Simulation summary

ωB97X-D3(BJ) predicts that gaseous GeCl2(C2H4)⁺ (doublet, cation of: dichloro(ethylene)germanium) has a distance from central Ge to ligand Cl of 2.095 Å, a min. Ge-C distance (centre to ligand) of 2.227 Å, a largest Ge–C separation between centre and ligand of 2.572 Å, a C2H4-Ge-Cl angle of 103 degrees and a θ_Cl-Ge-Cl of 114 deg.

ωB97X-D3(BJ) gives the protonolysis reaction GeCl4(g) + N2H4(g) → GeCl3NHNH2(g) + HCl(g) an internuclear separation of the reacting Ge–Cl bond in the first reactant of 2.11 Å, a Ge-Cl Mayer BO (reacting bond, reactant 1) of 1.12, a q_Hirshfeld(Ge) in the first reactant of 0.42 e, a length of the reacting H–N bond in the second reactant of 1.02 Å and a Mayer's bond order for the reacting hydrogen-nitrogen bond in the second-listed reactant of 0.99.

ωB97X-D3(BJ) predicts that the exit-channel complex of the gas-phase GeCl4 + Al(CH3)3 → GeCl3CH3 + Al(CH3)2Cl ligand exchange (2S+1 = 1) has a r_Ge–Cl (bond cleaved in the reaction) of 3.61 Å, a Mayer bond order of the Ge–Cl bond broken in the reaction of 0.05, a r_Al–C (bond cleaved in the reaction) of 3.98 Å, a Mayer bond order of the Al–C bond broken in the reaction of 0.00, a d(Ge–C) for the bond formed by the reaction of 1.91 Å and a Mayer bond order for the germanium–carbon bond established in the course of the reaction of 1.11.

ωB97X-D3(BJ) gives gaseous GeCl3(NEtMe)⁺ (doublet, cation of: trichloro(ethylmethylamino)germane) (remark: the ion is at best metastable) a distance from central Ge to ligand Cl of 2.086 Å, an interatomic distance d(Ge-N) of 1.935 Å, a θ_Cl-Ge-Cl of 114 deg, a minimum Cl-Ge-N angle of 103 deg and a largest Cl–Ge–N bond angle of 106 deg.

PBE0-D3(BJ) predicts that gaseous GeCl3(NCO) has a R(Ge-Cl), central atom-ligand of 2.118 Å, a R(Ge-N), central atom-ligand of 1.797 Å, an IAO net atomic charge on the central germanium atom of 1.16 e and a Q_Bader of the central Ge of 2.10 e.

ωB97X-D3(BJ) predicts that the silyl-transfer reaction GeCl4 + SiH2Cl2 → GeCl3SiHCl2 + HCl in the gas phase has an internuclear separation of the reacting Ge–Cl bond in the first reactant of 2.11 Å, a Ge-Cl Mayer BO (reacting bond, reactant 1) of 1.12, a q_Hirshfeld(Ge) in the first reactant of 0.42 e, a length of the reacting H–Si bond in the second reactant of 1.47 Å and a Mayer's bond order for the reacting hydrogen-silicon bond in the second-listed reactant of 0.94.

ωB97X-D3(BJ) predicts that gaseous GeCl3(NSi2H6)⁺ (doublet, cation of: trichloro(disilylamino)germane) has a distance from central Ge to ligand Cl of 2.086 Å, an interatomic distance d(Ge-N) of 1.913 Å, a smallest chlorine–germanium–chlorine angle of 114 deg, a widest Cl–Ge–Cl angle of 115 deg, a minimum Cl-Ge-N angle of 103 deg and a largest Cl–Ge–N bond angle of 107 deg.

PBE0-D3(BJ) gives gaseous GeCl3(hmds) (hmds: bis(trimethylsilyl)amido) a R(Ge-Cl), central atom-ligand of 2.133 Å, a R(Ge-N), central atom-ligand of 1.794 Å, an IAO net atomic charge on the central germanium atom of 1.10 e and a Q_Bader of the central Ge of 2.04 e.

ωB97X-D3(BJ) predicts that the formation of GeCl3SiClF2 from GeCl4 and SiF2 via gas-phase insertion has an internuclear separation of the reacting Ge–Cl bond in the first reactant of 2.11 Å, a Ge-Cl Mayer BO (reacting bond, reactant 1) of 1.12 and a q_Hirshfeld(Ge) in the first reactant of 0.42 e.

ωB97X-D3(BJ) predicts that gaseous GeClBr2⁻ (singlet, anion of: dibromochlorogermyl radical) has an interatomic distance d(Ge-Cl) of 2.279 Å, a distance from central Ge to ligand Br of 2.451 Å, a θ_Br-Ge-Br of 98 deg and an angle Br-Ge-Cl of 97 deg.